Calculated properties

With ωB97M-V//ωB97X-D3(BJ), we obtain for the gas-phase dissociation CoCp(PH3)⁻ → CoCp⁻ + PH3 (remark: not checked against measurements; a structure keeps a stray imaginary mode) a D(0 K) of 0.77 eV.

With r2SCAN on r2SCAN+rVV10 geometries, we obtain for a C atom (bonded to 2 H and 2 C) of gaseous cyclopentadiene (CpH) (isolated-molecule calculation) a Bader atomic charge q(C) in the electronic ground state of 0.04 e and a q_Bader(C) with the core hole (hole charge included) of -1.12 e.

Calculations on an adatom of C on free-standing monolayer h-BN with HSE06 (remark: the conduction band edge is a weakly bound state; a charge is only barely stable; such values missed their lab check) yield a (2-/1-) thermodynamic transition level below the conduction band edge of 0.04 eV.

Calculations on dissociative ionization of gaseous FeH(CO)2 to FeH(CO)⁺ + CO + 2e⁻ by electron impact with r2SCAN-D4//ωB97X-D3(BJ) (remark: not checked against measurements; a ground state's spin is unsure) yield a thermochemical onset at 0 K of 9.29 eV.

Calculations on a single gas-phase pair of neutral Al and Se atoms (lowest-energy electronic solution found, classical scattering integral over the repulsive part of the pair potential, energy as ECM) with scalar-relativistic r2SCAN (remark: not checked against measurements) yield a MTCS at 100 eV of 3.31 Å² and a MTCS at 300 eV of 1.89 Å².

With RPBE//rev-vdW-DF2, we obtain for the dissociation of adsorbed CH3CO into adsorbed CH3C and O on Mo(321) (remark: not checked against measurements) an energy of reaction with all species adsorbed separately of -1.25 eV.

Calculations on a Pca2_1 HfO2 (101) slab in vacuum (4 cation layers) (polarization along c, per 36 Å² cell: 3 H2O on each side, 1 H⁺ removed from the positive side and added to the negative side) with HSE06 on r2SCAN+rVV10 geometries (remark: not checked against measurements) yield an E_surf (mean of both faces, relative to the crystal and free H2O at 0 K) of -0.04 J/m², an E_rel w.r.t. monoclinic P21/c bulk and H2O(g) at 0 K of 50.3 meV per cation, an energy of the parent bulk crystal relative to the bulk monoclinic (P21/c) phase of 72.4 meV per cation and an E_ads(H2O) per cell vs. the bare slab (negative = favourable) of -8.288 eV.

Calculations on (cyclopentadienyl)tris(dimethylamido)hafnium adsorbed on a full inhibitor layer of diethyl sulfide (bound by Et2S → C4H9S* + ½ H2; 2.7 per nm²), less one molecule per cell, on bare Cu(111) slab (1.48 nm² of surface per supercell) with transition-state theory on optB88-vdW//r2SCAN+rVV10 (remark: not checked against measurements; with estimated vibrations) yield an Arrhenius E_des for intact molecular desorption at 250 °C of 1.06 eV, a log10 of the molecular desorption rate constant in s⁻¹ at 150 °C of 6.4, a log10 of the molecular desorption rate constant in s⁻¹ at 250 °C of 8.9 and a log10 of the molecular desorption rate constant in s⁻¹ at 350 °C of 10.5.

With PBEsol, we obtain for a single Cu adatom on two layers of pseudomorphic Pd on Ru(0001) (remark: not checked against measurements; the added element's arrangement is assumed) a surface migration energy by the hopping mechanism, easiest direction of 0.112 eV.

Calculations on a Ga atom (bonded to 4 O at 1.84 to 1.87 Å) in a-InGaZnO4 (cooling rate 3 K/ps) (defect-free, melt-quenched sample 1) with HSE06 on r2SCAN geometries (remark: such values missed their lab check; a learned potential made the glass) yield a ⁷¹Ga quadrupole coupling constant (C_Q) of 25.8 MHz.

With LAK on r2SCAN geometries, we obtain for an O atom (bonded to 3 Ga at 1.88 to 1.99 Å) in amorphous form of Ga2O3 (defect-free, melt-quenched sample 3) (remark: such values missed their lab check; a learned potential made the glass) an oxygen-17 quadrupolar coupling C_Q of 6.01 MHz.

With r2SCAN+rVV10, we obtain for the reaction N-TiCl3* + NH3 → N-TiCl2(NH2)* + HCl (co-reactant's ligand exchange; following N-H* + TiCl4 → N-TiCl3* + HCl; the grafted Ti is bonded to one N and two NH of the surface) on TiN(111), with a full layer of NH in the places of the next N (slab model with a 0.93 nm² lateral cell) a zero-point correction to Ea from the adsorbed state of -0.15 eV, a zero-point vibrational energy (ZPVE) correction to the TS energy, relative to the separated reactants of -0.08 eV, a ZPE correction to the adsorption energy of the unreacted adsorbed state of 0.07 eV and a difference in zero-point energy between the separated products and the separated reactants (products minus reactants) of -0.09 eV.

Calculations on the reaction WOCl4* → WCl4* + O* on W(110) with rev-vdW-DF2 (remark: it probably has a faster way to split) yield a TS W···O distance (bond cleavage) of 2.40 angstrom, an imaginary frequency of the transition state (magnitude, rigid slab) of 152 cm-1, a q_Bader(ads) at the TS of -1.85 e and a zero-point energy correction to the forward activation energy of -0.01 eV.

With RPBE//rev-vdW-DF2, we obtain for the reaction Mo(CO)* → Mo* + CO* on Mo/N-terminated β-Mo2N(001) (remark: this method puts whole depositions too far uphill) an energy of reaction with all species adsorbed separately of 0.17 eV.

With HSE06 ΔSCF on r2SCAN+rVV10 geometries, we obtain for an N atom (in C6H16HfN2; bonded to 2 C and Hf; one of 2 alike) of the adsorbed product of the step O-Hf(NEtMe)3* + H → O-Hf(NEtMe)2* + HNEtMe (earlier: Hf(NEtMe)4 binds at O-H and loses NEtMe as HNEtMe) on (101)-oriented α-cristobalite SiO2 with a single-silanol surface concentration of 4.9 × 10¹⁴ cm⁻² (areal coverage of 0.61 per square nanometer) (remark: not checked against measurements; the product may have lower forms) an EB(N 1s) − EB(N 1s of N bonded to 2 C and one Hf in gaseous TEMAH) of 0.04 eV.

Calculations on gaseous Rh(Me-amd)⁺ (cation of: (N,N'-dimethylacetamidinato)rhodium) with ωB97M-V//ωB97X-D3(BJ) yield a ground-state multiplicity of 2.

With r2SCAN, we obtain for Ge (#227) (under [100] uniaxial compressive stress) a stiffness of the softest long-wavelength acoustic mode at 14% compressive strain of 12.2 GPa.

Calculations on gaseous Al(NH2NH)(C2H5)2 with ωB97X-D3(BJ) yield a dipole moment μ of 2.57 D.

With ωB97X-D3(BJ), we obtain for gaseous CH2SiH3⁻ (singlet, anion of: silylmethyl radical) a distance between Si and C of 1.776 angstrom, a d(C-H) of 1.092 angstrom, a Si-H bond length (min.) of 1.513 angstrom and a longest Si–H bond length of 1.541 angstrom.

Calculations on the reaction Nb(CH3O)5* → Nb(CH3O)4* + CH3O* on Si-terminated NbSi2(10-12) with r2SCAN+rVV10//rev-vdW-DF2 (remark: the same calculation in rev-vdW-DF2 missed its lab check; the saddle has no imaginary mode on a rigid slab) yield an ETS − EIS, with the adsorbed reactant as initial state of 0.12 eV and a transition-state energy referenced to the vapor-phase reactant of -2.75 eV.

Calculations on an O atom (bonded to 2 In and 1 Ga at 1.82 to 2.12 Å) in amorphous phase of In-Ga-Zn-O with 2:1:1 cation stoichiometry (defect-free, melt-quenched sample 7) with r2SCAN (remark: such values missed their lab check; a learned potential made the glass; the sign means little, as η is near 1) yield an oxygen-17 quadrupolar coupling C_Q of -3.33 MHz and an EFG tensor asymmetry of 0.96.

With RPBE//rev-vdW-DF2, we obtain for adsorbed AlF on the Al/Ni-terminated (110) surface of NiAl (slab area 0.94 × 10⁻¹⁴ cm² per cell) (remark: not checked against measurements) an average chemisorption or physisorption energy per adsorbate at 1.1 per nm², negative if bound of -1.91 eV, an average chemisorption or physisorption energy per adsorbate at 8.5 per nm², negative if bound of -2.04 eV, an average chemisorption or physisorption energy per adsorbate at 9.6 per nm², negative if bound of -2.00 eV and an average chemisorption or physisorption energy per adsorbate at 10.7 per nm², negative if bound of -1.96 eV.

With rev-vdW-DF2//r2SCAN+rVV10, we obtain for the removal of one surface atom as SiF2(g) on Si(111) terminated with 1 ML H (one per top Si atom) and loaded with 1.7 HF/nm² (periodic surface cell, 1.15 nm² in area) (remark: not checked against measurements; a rebuilt layer, which a real surface needn't reach; an upper bound) an energy required for removal at the least strongly held site found, any ligands being taken from the surface of 1.52 eV.

With r2SCAN+rVV10, we obtain for an As interstitial defect (As(i)) in 2H-MoS2 (#194) (remark: the spin is unsure; a lower state may be missing) a N_unpaired (q = +3) of 0.0, a N_unpaired (q = +2) of 1, a N_unpaired (q = +1) of 2, a N_unpaired (q = -1) of 0.0, a m_loc(As), q = +2, PAW-sphere projection of 0.26 Bohr magnetons and a m_loc(As), q = +1, PAW-sphere projection of 0.43 Bohr magnetons.

Calculations on the reaction [C4H8O]H* + Hf(NMe2)4 → [C4H8O]Hf(NMe2)3* + HNMe2 (Hf(NMe2)4 = tetrakis(dimethylamido)hafnium) at a full inhibitor layer of butanal (bound by butanal + H* → C4H9O*; 3.0 per nm²) on hydroxylated monoclinic ZrO2(-111), with 4.5 bridging OH per nm² (1.33 nm² cell) with r2SCAN+rVV10 (remark: not checked against measurements; the top may be a constrained point on the way into the layer) yield an energy of the transition state with respect to the separated reactants of -0.06 eV.

With ωB97M-V/SMD//B3LYP-D4, we obtain for the aqueous cleavage of the Si-O bond of Si(OH)3-OSiH3 (a cluster model of SiO2) by H2F3⁻ (3 further explicit waters, etchant at 1 mol/L, associative path) (remark: this method missed its lab check) an electronic energy of adduct INT3 minus the sum of the electronic energies of the isolated reactants of -41.6 kJ mol⁻¹, an electronic energy change from the isolated reactants to the fourth TS (cleavage of the silicon–oxygen bond) of -48.8 kJ mol⁻¹ and an electronic energy ΔE of the product complex referenced to the free reactants of -64.9 kJ mol⁻¹.

With r2SCAN+rVV10, we obtain for Y+Ta co-substituted Hf0.5Zr0.5O2 with the tetragonal P42/nmc structure (cation-site fractions: 12.5% Y, 12.5% Ta) (zero stress, one Hf12Zr12Y4Ta4O64 special quasirandom structure (SQS)) (remark: this method missed its lab check) a tr(ε^S)/3 (static, relative) of 37.3, a lowest principal static κ at fixed strain of 22.8, a middle eigenvalue of the static dielectric tensor at fixed strain of 42.0 and a highest principal component of the static clamped-strain permittivity of 47.1.

With TASK on r2SCAN+rVV10 geometries, we obtain for a short-circuited Ru(0001)/Hf0.5Zr0.5O2(111)/Ru(0001) capacitor with a polar Pca2_1 film (6 cation planes thick, ordered alloy, at -2% biaxial strain, hcp Ru strained to fit the film, abrupt single-domain model, polarization counted from cubic fluorite) (remark: the same calculation in HSE06 missed its lab check) an EC − EF at the interface that the polarisation points away from of 2.17 eV, a φBn at the interface where P points from the film into the electrode of 2.43 eV, a p-type SBH (polarization away from the interface) of 3.21 eV and a hole injection barrier at the electrode to which the polarization points of 2.96 eV.

Calculations on gaseous WO(NMe2) (name: (dimethylamido)oxotungsten) with binary-encounter-Bethe (BEB) theory on Hartree-Fock orbitals with an ωB97M-V threshold (remark: not checked against measurements; Hartree-Fock's electronic state may differ from DFT's) yield a σ_max (total electron-impact ionization) of 13.7 Å² and an electron energy at the ionization cross section maximum of 78 eV.

Calculations on the MoClF5···AlCl2F product complex formed by gas-phase ligand exchange between MoF6 and AlCl3 (singlet state) with PBE0-D3(BJ)//ωB97X-D3(BJ) (remark: not checked against measurements) yield a H(298 K) − ΣH(free reactants, 298 K) of -59.7 kJ mol⁻¹.

Calculations on the N dopant at the O site of amorphous Ga-Zn-O with cation ratio Ga:Zn = 1:5 (O site originally coordinated by four Zn atoms at 1.85, 1.94, 2.02 and 2.44 Å) with HSE06 (remark: a learned potential made the glass; not checked against measurements, and a related check on crystals missed; one site in one model; includes a lasting rearrangement of the glass) yield a (1-/1+) thermodynamic transition level above the valence band edge of 1.65 eV.

With RPBE//rev-vdW-DF2, we obtain for cyclo[CH2CH2CH2CH2CH]* on Ru/Si-terminated CsCl-type RuSi(110) (remark: the same calculation in rev-vdW-DF2 missed its lab check) a formation energy w.r.t. CH4(g) + H2(g) of 5.31 eV.